formula; symmetry; system; theory; calculated energy band gap [eV]
ordered Ga0.5Al0.5Sb; R3m; -2% (0001) biaxial strain; HSE06@PBE; 1.09